compound, system, theory, remark, result
Al_Hf in the TiN(001)–m-HfO2(010)–TiN(001) capacitor stack, "8.5 Å from the electrode's outer plane at interface 1, in the monoclinic HfO2, at a site bonded to 7 O, 9.4×10¹³ per cm²", DFT (r2SCAN), one site in one model, "stable charge state for EF at the electrode Fermi level -1 e; defect-to-electrode electron transfer (Bader charge analysis) -0.45; net atomic charge of Al from Bader analysis 2.59 e; d(Al–O), shortest bond of the Al atom 1.84 angstrom"
F_O in a stack of (010)-oriented m-HfO2 between (110)-oriented W electrodes, "9.7 Å from the electrode's outer plane at interface 1, in the monoclinic HfO2, at a site bonded to 3 Hf, 9.4×10¹³ per cm²", LAK, one site in one model, stable charge state for EF at the electrode Fermi level 1 e; defect-to-electrode electron transfer (Bader charge analysis) 0.26; net atomic charge of F from Bader analysis -0.82 e
La on Hf's site in a stack of monoclinic HfO2(001) between TaC(001) electrodes, "8.4 Å from the electrode's outer plane at interface 1, in the monoclinic HfO2, at a site bonded to 7 O, 7.5×10¹³ per cm²", LAK, one site in one model, stable charge state for EF at the electrode Fermi level -1 e; defect-to-electrode electron transfer (Bader charge analysis) -0.37; net atomic charge of La from Bader analysis 2.17 e
Cl on O's site in a stack of amorphous SiO2 between Ru(0001) electrodes with 1.1 more O per nm², "9.8 Å from the electrode's outer plane at interface 2, in the amorphous SiO2, at a site bonded to 2 Si, 10.5×10¹³ per cm²", LAK, one site in one model; the defect moves or rebonds away from this site; another charge is nearly as low, stable charge state for EF at the electrode Fermi level 0.00 e; defect-to-electrode electron transfer (Bader charge analysis) -0.01; net atomic charge of Cl from Bader analysis -0.79 e
La on Zr's site in a stack of orthorhombic Hf0.5Zr0.5O2 between W(001) electrodes with 6.0 more O per nm², "8.0 Å from the electrode's outer plane at interface 1, in the orthorhombic Hf0.5Zr0.5O2, at a site bonded to 7 O, 7.5×10¹³ per cm²", hybrid DFT (HSE06), one site in one model, "stable charge state for EF at the electrode Fermi level -1 e; defect-to-electrode electron transfer (Bader charge analysis) -0.43; d(La–O), shortest bond of the La atom 2.24 angstrom; net atomic charge of La from Bader analysis 2.19 e"
extra H atom at an interstitial site in a stack of amorphous HfO2 between Ti3AlC(001) electrodes, "9.2 Å from the electrode's outer plane at interface 1, in the amorphous HfO2, 7.2×10¹³ per cm²", DFT (r2SCAN), one site in one model; the oxide holds a little charge at the Fermi level, stable charge state for EF at the electrode Fermi level -1 e
Pt(111)/m-HfO2(010)/Pt(111) stack with an interstitial H, "8.8 Å from the electrode's outer plane at interface 2, in the monoclinic HfO2, 9.4×10¹³ per cm²", DFT (r2SCAN), one site in one model, "stable charge state for EF at the electrode Fermi level 1 e; defect-to-electrode electron transfer (Bader charge analysis) 0.39; net atomic charge of H from Bader analysis 0.59 e; d(H–O), shortest bond of the H atom 0.970 angstrom"
N on O's site in a stack of monoclinic HfO2(010) between Mo(110) electrodes with 5.6 more O per nm², "9.9 Å from the electrode's outer plane at interface 1, in the monoclinic HfO2, at a site bonded to 3 Hf, 9.4×10¹³ per cm²", LAK, one site in one model, stable charge state for EF at the electrode Fermi level -1 e; defect-to-electrode electron transfer (Bader charge analysis) -0.39; net atomic charge of N from Bader analysis -1.72 e
N-for-O substitution in the W(110)/a-Al2O3/W(110) stack (excess O: 6.2 nm⁻²), "8.8 Å from the electrode's outer plane at interface 1, in the amorphous Al2O3, at a site bonded to 3 Al, 8.8×10¹³ per cm²", DFT (r2SCAN), one site in one model; includes another atom's leaving its site, "stable charge state for EF at the electrode Fermi level -1 e; d(N–Al), shortest bond of the N atom 1.84 angstrom"
N on O's site in a stack of monoclinic ZrO2(010) between TiN(001) electrodes with 5.5 more O per nm², "4.6 Å from the electrode's outer plane at interface 1, in the monoclinic ZrO2, at a site bonded to 3 Zr, 9.2×10¹³ per cm²", LAK, one site in one model, stable charge state for EF at the electrode Fermi level -1 e; defect-to-electrode electron transfer (Bader charge analysis) -0.35; net atomic charge of N from Bader analysis -1.64 e
"interstitial O in a stack of amorphous SiO2 sandwiched between Mo(110) electrodes, with an excess of 1.8 O per nm²", "7.6 Å from the electrode's outer plane at interface 1, in the amorphous SiO2, 8.9×10¹³ per cm²", hybrid DFT (HSE06), one site in one model; the defect moves or rebonds away from this site; includes another atom's leaving its site, "stable charge state for EF at the electrode Fermi level -2 e; defect-to-electrode electron transfer (Bader charge analysis) -0.95; d(O–Si), shortest bond of the O atom 1.57 angstrom; net atomic charge of O from Bader analysis -1.68 e"
N on O's site in a stack of amorphous HfO2 between Ru(0001) electrodes, "9.3 Å from the electrode's outer plane at interface 1, in the amorphous HfO2, at a site bonded to 3 Hf, 10.5×10¹³ per cm²", hybrid DFT (HSE06), one site in one model; includes a false magnetism of the electrode, "stable charge state for EF at the electrode Fermi level -1 e; defect-to-electrode electron transfer (Bader charge analysis) -0.42; d(N–Hf), shortest bond of the N atom 1.96 angstrom; net atomic charge of N from Bader analysis -1.70 e"
O vacancy in a sandwich of amorphous HfO2 between TaN(001) electrodes, "9.1 Å from the electrode's outer plane at interface 1, in the amorphous HfO2, at a site bonded to 4 Hf, 8.0×10¹³ per cm²", LAK, one site in one model, stable charge state for EF at the electrode Fermi level 0.00 e; defect-to-electrode electron transfer (Bader charge analysis) -0.03
oxygen vacancy defect in an amorphous Al2O3 capacitor with top and bottom TaN(001) electrodes and 4.8 more oxygen atoms per nm², "7.8 Å from the electrode's outer plane at interface 2, in the amorphous Al2O3, at a site bonded to 3 Al, 8.0×10¹³ per cm²", LAK, one site in one model, stable charge state for EF at the electrode Fermi level 0.00 e; defect-to-electrode electron transfer (Bader charge analysis) -0.01
an O vacancy in a stack of amorphous Al2O3 between Mo(110) electrodes with 6.2 more O per nm², "7.5 Å from the electrode's outer plane at interface 2, in the amorphous Al2O3, at a site bonded to 3 Al, 8.9×10¹³ per cm²", hybrid DFT (HSE06), one site in one model, stable charge state for EF at the electrode Fermi level 2 e; defect-to-electrode electron transfer (Bader charge analysis) 0.99; d_min(Al–Al) across the vacancy 3.14 angstrom
O vacancy in a sandwich of amorphous Ta2O5 between TiN(001) electrodes, "5.1 Å from the electrode's outer plane at interface 1, in the amorphous Ta2O5, at a site bonded to 3 Ta, 8.6×10¹³ per cm²", DFT (r2SCAN), one site in one model; the oxide holds a little charge at the Fermi level, stable charge state for EF at the electrode Fermi level 2 e
an O vacancy in a stack of amorphous Al2O3 between TiN(001) electrodes, "8.7 Å from the electrode's outer plane at interface 2, in the amorphous Al2O3, at a site bonded to 3 Al, 8.6×10¹³ per cm²", hybrid DFT (HSE06), one site in one model, stable charge state for EF at the electrode Fermi level 0.00 e; defect-to-electrode electron transfer (Bader charge analysis) -0.01; d_min(Al–Al) across the vacancy 2.94 angstrom